Calculated properties

PBEsol ΔSCF on r2SCAN+rVV10 geometries gives a surface Co atom (bonded to 9 Co, and to N and 3 Si of the adsorbate; level with the adsorbate-free surface's top heavy atom) beside reacted trisilylamine (split into H8NSi3 (on Co) and H (on Co)) on uncovered (0001) face of cobalt (coverage 1.19 × 10¹⁴ cm⁻²) (remark: its lab check passed, but had no case like this; its calibration, in a metal, may not carry over; other products may be lower; about the mean of a spin-split line) a core-level Co 2p3/2 binding energy (from the Fermi level, calibrated to one measured line) of 778.33 eV.